Calculated properties

HSE06 on r2SCAN geometries gives an O atom (bonded to 2 In and 1 Ga; 3.78 Å from the defect) at interstitial H (charge -1; as H on metal; nearest metals In at 1.8 Å, In at 1.9 Å, Zn at 2.2 Å, Zn at 2.9 Å and Zn at 3.2 Å) in amorphous In-Ga-Zn oxide (In:Ga:Zn = 1:1:2) (remark: such values missed their lab check; a learned potential made the glass; usually not the lowest form at this charge; includes a lasting rearrangement of the glass) a NQCC C_Q for ¹⁷O of 4.22 MHz.

optB88-vdW//rev-vdW-DF2 gives the surface reaction Al(CH3CH(CH2)CH3)Br(ads) → Al(CH3CH(CH2)CH3)(ads) + Br(ads) on Al3Ti(110) with Al termination (remark: this method puts whole depositions too far uphill) a reaction energy for separately adsorbed reactants and products of 0.21 eV.

scalar-relativistic MP2 gives a pair of neutral Ne and Cl atoms in vacuum (lowest-lying state found, central collision (b = 0), energy in the centre-of-mass frame) (remark: not checked against measurements; less sure, as one determinant describes the pair poorly) a turning-point distance for a collision energy of 1000 eV of 0.3671 Å.

r2SCAN+rVV10 predicts that AlN (wurtzite), Ca content 16.7% and Zr content 16.7% of cation sites (film orientation (0001), +1% biaxial strain, Al32Ca8Zr8N48 simulation cell, one quasi-random structure) has a mean q_B(Al) of 2.48 e, a mean q_B(Ca) of 1.44 e, a mean q_B(Zr) of 2.27 e and a mean q_B(N) of -2.27 e.

RPBE//rev-vdW-DF2 gives the reaction CNH* → CN* + H* on Sc/Si-terminated ScSi(010) (axes c < a < b) a transition-state energy relative to the adsorbed reactant of 0.93 eV.

ωB97M-V/SMD//B3LYP-D4 with 12 explicit outer waters gives the conversion of [WO2(OH)2(H2O)2] to [WO2(C2H4O2)(OH)2(H2O)] in water with uptake of C2H4O2 and release of H2O (ligand, in any protonation state: acetate) (remark: not checked against measurements, and ωB97M-V/SMD's mean absolute error on binding constants is 1.8 log units) a decimal logarithm of the equilibrium constant K at 25 °C of -0.5 and a standard Gibbs energy of reaction (Δ_rG°) at 25 °C of 2.6 kJ/mol.

HSE06 on r2SCAN geometries gives an O atom (bonded to 1 In and 3 Zn at 1.91 to 2.19 Å) in amorphous In-Ga-Zn oxide (In:Ga:Zn = 5:1:6) (defect-free, quenched sample 1) (remark: such values missed their lab check; a learned potential made the glass) a NQCC C_Q for ¹⁷O of 1.48 MHz.

r2SCAN+rVV10 predicts that the tetragonal polymorph of HfO2 (P42/nmc) with 6.25% of its cation sites taken by Lu and 6.25% by Ta (fully relaxed Hf28Lu2Ta2O64 supercell, one special quasi-random structure) (remark: the tetragonal cell is distorted, and is tetragonal only on average) has an ECN of Lu of 7.5, a mean Lu bond length of 2.274 Å, an ECN of Hf of 6.6, a mean Hf bond length of 2.133 Å, an ECN of Ta of 5.1 and a mean Ta bond length of 1.966 Å.